Crystal & Space group & System & Theory & Remark & Result \\
\hline
α-cristobalite SiO2(101) surface with 4.9 single silanol groups per nm² & - & band of the Si-O stretch of OH bonded to Si (mixed with the motion of the slab's own bonds; bend of OH bonded to Si; the higher in wavenumber of 2 such; 2 modes per cell) at the reacting site after the step O-H* + SiMe3(NEt2) → O-SiMe2(NEt2)* + CH4, computational cell 1.6 nm² in area & r2SCAN+rVV10 & such values missed their lab check in r2SCAN+rVV10; the product may have lower forms & harmonic wavenumber of the band's lowest mode 962 cm-1; harmonic wavenumber of the band's highest mode 975 cm-1; harmonic wavenumber (as seen by a field normal to the surface) 963 cm-1; harmonic wavenumber (as seen by a field parallel to the surface) 971 cm-1 \\
tetragonal (P42/nmc) Hf0.5Zr0.5O2 co-doped with 6.25 at.% La and 3.12 at.% W (cation basis) & - & cell and ions relaxed to zero stress, single Zr15Hf14La2WO64 SQS cell & HSE06 & not checked against measurements; the tetragonal cell is distorted, and is tetragonal only on average & mean optical permittivity 4.58 \\
boron phosphide & F-43m, No. 216 & [110] tensile deformation with full transverse and shear relaxation & r²SCAN & - & stiffness of the softest long-wavelength acoustic wave (at 15% tensile strain) 64.1 GPa; stiffness of the softest long-wavelength acoustic wave (at 20% tensile strain) 32.9 GPa \\
bilayer GaSe-structure In2SeTe in AbbA BaaB stacking with Se faces meeting at the interface (Te-In-In-Se below, Se-In-In-Te above) & - & stacking written from the bottom layer up, anion sites capitalized & rev-vdW-DF2 & not checked against measurements & valence band maximum relative to the vacuum above -5.412 eV; conduction band minimum relative to the vacuum above -4.598 eV \\
clean Au(111) & - & ordered monolayer of the phosphonic acid C12H11O3P (R-PO(OH)2 → RPO3H* + ½ H2, R = biphenyl-4-yl), 3.92 molecules/nm², 2 per cell & r2SCAN+rVV10 on rev-vdW-DF2 geometries & not checked against measurements; without the herringbone reconstruction & reaction energy per molecule (from the uncoated surface and the gas, negative if favourable) -1.18 eV; work function of the uncoated surface 5.30 eV \\
a Si dangling bond (backed by two O and one Si) near the interface of SiO2 on Si(111) & - & 1.4 Å into the amorphous SiO2 from interface 1, total charge 0, reaction: Si-H + H2O → Si-OH + H2 & HSE06 + transition-state theory with a kT/h prefactor & one path at one site in one model; not checked against measurements & log10 of the zero-point-corrected forward rate per second (at 125 °C) -5.9; log10 of the zero-point-corrected forward rate per second (at 400 °C) 2.0; log10 of the zero-point-corrected reverse rate per second (at 125 °C) -13.5; log10 of the zero-point-corrected reverse rate per second (at 400 °C) -2.5 \\
Cu(CH3N(CH3)CH2C(CH3)O)* -> Cu* + CH3N(CH3)CH2C(CH3)O* on θ-CuAl2(101), Al/Cu terminated & - & - & harmonic transition-state theory on rev-vdW-DF2 & this method missed its lab check on barriers; the saddle has no imaginary mode on a rigid slab; the barrier may be too low, as DFT didn't follow the whole path; an earlier saddle may be higher & log10 of the forward rate constant in s⁻¹ (200 °C) 7.3; log10 of the forward rate constant in s⁻¹ (300 °C) 8.2; log10 of the forward rate constant in s⁻¹ (400 °C) 8.9; log10 of the backward rate constant in s⁻¹ (300 °C, per site at unit coverages) 6.1 \\
single Rh interstitial in a-C:H with 36% H content & - & in the -1 charge state, mean over the most stable site of each cell & r²SCAN & the glass is a bond-switching model & Bader charge of Rh 0.14 e; net spin moment 0.0 μB \\
gas-phase abstraction Ru(MeCp)2 + OH → Ru(cyclo[C(CH2)CHCHCHCH])(MeCp) + H2O & - & - & r2SCAN-D4//ωB97X-D3(BJ) & the same calculation in ωB97M-V missed its lab check on transition metals' reaction enthalpies & reaction enthalpy at 298 K -113.8 kJ/mol \\
amorphous HfO2/amorphous In3GaZn2O8 heterostructure & - & Ga atom (bonded to 3 O at 1.85 to 1.97 Å and 1 Zn at 2.48 Å; 1.4 Å from the defect's centre; 1.1 Å into the amorphous In3GaZn2O8 from the interface) at an O vacancy (charge 0; 0.5 Å into the amorphous In3GaZn2O8 from the interface) in a stack & PBEsol ΔSCF on HSE06 geometries & atoms' shifts narrowly missed their lab check; one small model of the interface & core-level Ga 2p binding-energy shift (relative to the mean line inside the amorphous In3GaZn2O8 without the defect) -0.21 eV; initial-state part of the Ga 2p shift (relative to the mean line inside the amorphous In3GaZn2O8 without the defect) 0.35 eV; final-state (screening) part of the Ga 2p shift (relative to the mean line inside the amorphous In3GaZn2O8 without the defect) -0.56 eV \\
a free-standing (111) film of 5 cation layers cut from non-polar orthorhombic (Pbcn) HfO2 & - & indexed on a 4.9 × 5.7 × 5.2 Å cell, with 2 H2O taken up on each face per 48 Å² cell & r2SCAN+rVV10 & not checked against measurements; it may have no barrier to the lower form; sensitive to the arrangement of H; only metastable & magnitude of the difference between its faces' vacuum levels 0.00 eV \\
bixbyite yttrium oxide & - & migration of the La_{Y}–V_{Y} pair, path: the lowest for long-range travel, charge -3 & GGA-PBEsol & not checked against measurements & migration barrier 2.69 eV \\
CH2CHNCCH2* on Co/Si-terminated CoSi2(110) & - & - & RPBE//rev-vdW-DF2 & the same calculation in rev-vdW-DF2 missed its lab check on binding energies; the surface itself rearranges & harmonic free energy of adsorption at 10 Pa (200 °C) 0.07 eV; harmonic free energy of adsorption at 10 Pa (300 °C) 0.40 eV; harmonic free energy of adsorption at 10 Pa (400 °C) 0.74 eV \\
hydroxylated (0001) surface of hexagonal La2O3 with 10.0 OH groups per square nanometer & - & band of the O-H stretch of OH bonded to three La (the lower in wavenumber of 2 such; one mode per cell) at the reacting site before the step O-H* + O-HfCl3* → (O)2HfCl2* + HCl (earlier: HfCl4 binds at O-H and loses Cl as HCl), computational cell 1.2 nm² in area & rev-vdW-DF2 & not checked against measurements; one of several forms of this termination & infrared intensity (per cell, field normal to the surface) 16 km/mol \\
amorphous indium zinc oxide with an atomic In:Zn ratio of 1:5 & - & Zn atom (bonded to 4 O and 1 H; to 5 O without the defect; 1.70 Å from the defect) at an O vacancy holding one H (charge -1; as H on metal; the missing O was bonded to 4 Zn; nearest metals Zn at 1.7 Å, Zn at 1.8 Å, Zn at 1.9 Å, Zn at 2.1 Å and Zn at 3.2 Å) & r²SCAN & not checked against measurements; a learned potential made the glass; it may ionize in a larger cell; metals trap two of the electrons, and in HSE06 such forms are almost never as stable as charge +1; without the cell's charged background, about 0.2 eV higher per unit of positive charge; with the core hole its sign may differ & initial-state Zn 1s binding-energy shift (relative to its element's mean in the defect-free film) 0.23 eV; initial-state Zn 1s binding-energy shift (relative to the same atom without the defect) 0.33 eV \\
Cl⁻-induced W–O bond scission in the WO3 model cluster WO2(OH)-OWO2OH in water & - & 1 M etchant, 3 extra explicit solvent waters, competing path to the lowest found, bond from metal to incoming group forms first & ωB97M-V/SMD//B3LYP-D4 & this method missed its lab check; the metal has fewer neighbors than in many solids, so may react far more easily than its film; the metal may hold too few waters; ωB97M-V's barriers on metals are below measured ones; forms with a further bridge, which can be much lower, were left out & Gibbs energy barrier at 25 °C (largest rise from the reactants or any minimum reached first) 51.2 kJ/mol \\